Computed values

r2SCAN+rVV10 on rescaled rev-vdW-DF2 geometries run on substitutional As on one Al site 5.8 Å below the Al-terminated RuAl(100) surface (remark: the same calculation in rev-vdW-DF2 missed its lab check on pure metals) finished: E_subst for As replacing Al, with μ(As) = E(AsH₃, gas) − (3/2)E(H₂, gas) and μ(Al) = E(solid Al) per atom = -0.06 eV
rev-vdW-DF2 run on Mo in place of one Ru atom 4.2 Å below the Ru(0001) surface (remark: this method missed its lab check on pure metals) finished: formation energy of substitutional Mo on the Ru site (referenced to the elemental solids) = -0.23 eV
rev-vdW-DF2 run on substitutional Cu impurity at a lattice site 2.2 Å beneath the (111) surface of Ir (remark: this method missed its lab check on pure metals) finished: formation energy of substitutional Cu on the Ir site (referenced to the elemental solids) = 0.37 eV, E_segr from a like site at 4.4 Å depth to this site (negative if exothermic) = -0.28 eV
rev-vdW-DF2 run on Ag in place of one Al atom 4.7 Å below the Al(111) surface (remark: this method missed its lab check on pure metals) finished: formation energy of substitutional Ag on the Al site (referenced to the elemental solids) = 0.10 eV
RPBE on rescaled rev-vdW-DF2 geometries run on Mn in place of one Cu atom 2.5 Å below the Cu(110) surface (remark: the same calculation in rev-vdW-DF2 missed its lab check on pure metals) finished: substitutional formation energy referenced to a free Mn atom and solid Cu = -3.01 eV, E_segr from a like site at 3.7 Å depth to this site (negative if exothermic) = -0.10 eV
RPBE on r2SCAN geometries run on Sn substituting for Ru in amorphous Ru₅₀Ta₅₀, arithmetic mean over sites (remark: not checked against measurements; a learned potential made the glass; only 2 sites gave a value) finished: E_f of the substitutional defect relative to bulk Sn and bulk Ru = 0.68 eV
BEEF-vdW on rescaled rev-vdW-DF2 geometries run on substitutional Sn impurity at a lattice site 2.2 Å beneath the (110) surface of Nb (remark: the same calculation in rev-vdW-DF2 missed its lab check on pure metals) finished: impurity formation energy E_form for Sn in place of Nb, relative to the elemental solids α-Sn and Nb = -0.11 eV, E_segr from a like site at 4.6 Å depth to this site (negative if exothermic) = 0.48 eV
BEEF-vdW on rescaled rev-vdW-DF2 geometries run on B substituting for one Si atom at a depth of 0.6 Å in Co/Si-terminated CoSi(100) (remark: the same calculation in rev-vdW-DF2 missed its lab check on pure metals; the clean slab may be magnetic) finished: E_subst for B replacing Si, with μ(B) = E(BH₃, gas) − (3/2)E(H₂, gas) and μ(Si) = E(solid Si) per atom = 0.76 eV
BEEF-vdW on rescaled rev-vdW-DF2 geometries run on Ni in place of one Al atom in the top plane of the Al-terminated θ-CuAl2(001) surface (remark: the same calculation in rev-vdW-DF2 missed its lab check on pure metals) finished: substitution energy relative to bulk Al and ferromagnetic bulk Ni = -0.18 eV, E_segr from a like site at 4.7 Å depth to this site (negative if exothermic) = -0.08 eV
RPBE on rescaled rev-vdW-DF2 geometries run on C in place of one N atom in the top plane of the TiN(100) surface (remark: the same calculation in rev-vdW-DF2 missed its lab check on pure metals; run without spin, though it may be magnetic) finished: substitution energy (C taken from gaseous CH4 minus 2 H2, N returned to gaseous NH3 minus 3/2 H2) = 1.93 eV, E_segr from a like site at 4.3 Å depth to this site (negative if exothermic) = 0.25 eV
r2SCAN+rVV10 on rescaled rev-vdW-DF2 geometries run on Al-terminated γ-TiAl(110) with one Ti atom replaced by Ni at a depth of 4.2 Å, (hkl) based on the 4-atom cell (remark: the same calculation in rev-vdW-DF2 missed its lab check on pure metals; the slab may have a lower magnetic state) finished: substitution energy relative to bulk Ti and ferromagnetic bulk Ni = 0.41 eV
BEEF-vdW on rescaled rev-vdW-DF2 geometries run on substitutional In impurity at a lattice site 5.2 Å beneath the (110) surface of Rh (remark: the same calculation in rev-vdW-DF2 missed its lab check on pure metals) finished: E_subst for In replacing Rh, with μ(In) = E(InH₃, gas) − (3/2)E(H₂, gas) and μ(Rh) = E(solid Rh) per atom = -2.32 eV
RPBE on rescaled rev-vdW-DF2 geometries run on Zn_Ta defect 4.0 Å beneath the Al-terminated (110) surface of Al₃Ta (remark: the same calculation in rev-vdW-DF2 missed its lab check on pure metals) finished: formation energy of substitutional Zn on the Ta site (referenced to the elemental solids) = 1.76 eV
rev-vdW-DF2 run on F substituting for one Si atom at a depth of 2.5 Å in Ni/Si-terminated NiSi(111), axes chosen so that b < a < c (remark: this method missed its lab check on pure metals) finished: ΔE for host + HF(g) → host with F replacing one Si + ½ H₂(g) + Si(s) = 2.78 eV, E_segr from a like site at 4.9 Å depth to this site (negative if exothermic) = 0.08 eV
BEEF-vdW on rescaled rev-vdW-DF2 geometries run on substitutional Mg on one Si site 4.5 Å below the Si-terminated CoSi₂(111) surface (remark: the same calculation in rev-vdW-DF2 missed its lab check on pure metals; the thin clean slab is slightly more stable with its upper planes slid) finished: formation energy of substitutional Mg on the Si site (referenced to the elemental solids) = 1.22 eV, E_segr from a like site at 6.1 Å depth to this site (negative if exothermic) = 0.01 eV
r2SCAN run on Si on Ta's site in amorphous Ta75Si25, mean over sites (remark: not checked against measurements; a learned potential made the glass) finished: E_f of the substitutional defect relative to bulk Si and bulk Ta = -0.01 eV
RPBE on rescaled rev-vdW-DF2 geometries run on O substituting for one Ti atom at a depth of 5.1 Å in Si/Ti-terminated Ti₅Si₃(0001), oxygen relaxes away from the ideal site (remark: the same calculation in rev-vdW-DF2 missed its lab check on pure metals; metastable, as the impurity lies lower away from the site) finished: formation energy of substitutional O on the Ti site relative to H₂O(g) − H₂(g) and Ti(s) = 0.72 eV
RPBE on rescaled rev-vdW-DF2 geometries run on Ru_Zr defect 1.1 Å beneath the Si-terminated (021) surface of ZrSi₂, axes c < a < b (remark: the same calculation in rev-vdW-DF2 missed its lab check on pure metals) finished: formation energy of substitutional Ru on the Zr site (referenced to the elemental solids) = 1.13 eV, E_segr from a like site at 4.6 Å depth to this site (negative if exothermic) = -1.37 eV
RPBE on rescaled rev-vdW-DF2 geometries run on Al/Co-terminated CoAl(110) with one outermost Al atom replaced by Ag (remark: the same calculation in rev-vdW-DF2 missed its lab check on pure metals) finished: formation energy of substitutional Ag on the Al site (referenced to the elemental solids) = 1.81 eV, E_segr from a like site at 4.1 Å depth to this site (negative if exothermic) = -1.08 eV
rev-vdW-DF2 run on P substituting for one Ir atom at a depth of 4.4 Å in Al/Ir-terminated IrAl(110) (remark: this method missed its lab check on pure metals) finished: E_subst for P replacing Ir, with μ(P) = E(PH₃, gas) − (3/2)E(H₂, gas) and μ(Ir) = E(solid Ir) per atom = 2.89 eV
r2SCAN+rVV10 on rescaled rev-vdW-DF2 geometries run on substitutional Mo at a top-layer Si site of the Si-terminated tetragonal MoSi₂(112) surface (remark: the same calculation in rev-vdW-DF2 missed its lab check on pure metals) finished: formation energy of substitutional Mo on the Si site (referenced to the elemental solids) = 2.17 eV, E_segr from a like site at 4.4 Å depth to this site (negative if exothermic) = -0.29 eV
RPBE on rescaled rev-vdW-DF2 geometries run on P_Mo defect 1.5 Å beneath the Si-terminated (110) surface of Mo₃Si, phosphorus relaxes away from the ideal site (remark: the same calculation in rev-vdW-DF2 missed its lab check on pure metals) finished: E_subst for P replacing Mo, with μ(P) = E(PH₃, gas) − (3/2)E(H₂, gas) and μ(Mo) = E(solid Mo) per atom = 0.42 eV, E_segr from a like site at 4.1 Å depth to this site (negative if exothermic) = -0.71 eV
BEEF-vdW on rescaled rev-vdW-DF2 geometries run on Ti-doped stepped Mo(321) (one dopant atom on the Mo site 4.0 Å below the surface) (remark: the same calculation in rev-vdW-DF2 missed its lab check on pure metals) finished: formation energy of substitutional Ti on the Mo site (referenced to the elemental solids) = -0.82 eV
rev-vdW-DF2 run on Ni substituting for one Sc atom at a depth of 0.2 Å in Al/Sc-terminated Al₃Sc(111) (remark: this method missed its lab check on pure metals) finished: substitution energy relative to bulk Sc and ferromagnetic bulk Ni = 1.40 eV, E_segr from a like site at 4.9 Å depth to this site (negative if exothermic) = -0.53 eV
RPBE on rescaled rev-vdW-DF2 geometries run on S in place of one Ru atom 0.2 Å below the Ru/Si-terminated CsCl-type RuSi(110) surface, S relaxes off the site (remark: the same calculation in rev-vdW-DF2 missed its lab check on pure metals) finished: formation energy of substitutional S on the Ru site relative to H₂S(g) − H₂(g) and Ru(s) = 0.70 eV, E_segr from a like site at 4.2 Å depth to this site (negative if exothermic) = -3.88 eV
r2SCAN+rVV10 on rescaled rev-vdW-DF2 geometries run on Mo_Si in WSi₂(112) (tetragonal phase, Si termination, depth 0.5 Å) (remark: the same calculation in rev-vdW-DF2 missed its lab check on pure metals) finished: formation energy of substitutional Mo on the Si site (referenced to the elemental solids) = 1.51 eV, E_segr from a like site at 4.4 Å depth to this site (negative if exothermic) = -0.75 eV
BEEF-vdW on rescaled rev-vdW-DF2 geometries run on Ni_Si defect 5.4 Å beneath the Sc-terminated (010) surface of ScSi, axes c < a < b (remark: the same calculation in rev-vdW-DF2 missed its lab check on pure metals; run without spin, though it may be magnetic) finished: substitution energy relative to bulk Si and ferromagnetic bulk Ni = 0.85 eV
rev-vdW-DF2 run on one W atom replacing one Si atom 3.1 Å under the Si-terminated (111) face of TiSi₂ in the C54 structure, axis convention a < b < c (remark: this method missed its lab check on pure metals; the clean surface is partly reconstructed) finished: formation energy of substitutional W on the Si site (referenced to the elemental solids) = 1.44 eV, E_segr from a like site at 4.4 Å depth to this site (negative if exothermic) = -0.51 eV
BEEF-vdW on rescaled rev-vdW-DF2 geometries run on O_Ta defect 0.8 Å beneath the Si-terminated (101̄2) surface of TaSi₂, oxygen relaxes away from the ideal site (remark: the same calculation in rev-vdW-DF2 missed its lab check on pure metals; a host atom moved far off its site; metastable, as a structure with a displaced host atom lies lower) finished: formation energy of substitutional O on the Ta site relative to H₂O(g) − H₂(g) and Ta(s) = 1.72 eV, E_segr from a like site at 4.2 Å depth to this site (negative if exothermic) = -2.51 eV
r2SCAN+rVV10 on rescaled rev-vdW-DF2 geometries run on F substituting for one Ti atom at a depth of 0.4 Å in Si/Ti-terminated TiSi(210), axes b < c < a, F relaxes off the site (remark: the same calculation in rev-vdW-DF2 missed its lab check on pure metals) finished: ΔE for host + HF(g) → host with F replacing one Ti + ½ H₂(g) + Ti(s) = 1.21 eV, E_segr from a like site at 5.1 Å depth to this site (negative if exothermic) = -2.93 eV
r2SCAN+rVV10 on rescaled rev-vdW-DF2 geometries run on arsenic incorporated substitutionally at one lattice site 1.9 Å into ferromagnetic cobalt from its (0001) surface (remark: the same calculation in rev-vdW-DF2 missed its lab check on pure metals) finished: energy to replace one cobalt atom with arsenic, referred to gaseous AsH₃ less 3/2 H₂ and to ferromagnetic solid cobalt = -0.24 eV, E_segr from a like site at 4.0 Å depth to this site (negative if exothermic) = 0.28 eV
RPBE on rescaled rev-vdW-DF2 geometries run on one copper atom incorporated on the silicon sublattice in the outermost plane of the silicon-terminated (011) face of PtSi, axes chosen so that b < a < c (remark: the same calculation in rev-vdW-DF2 missed its lab check on pure metals) finished: formation energy of substitutional Cu on the Si site (referenced to the elemental solids) = 0.45 eV, E_segr from a like site at 5.1 Å depth to this site (negative if exothermic) = -0.06 eV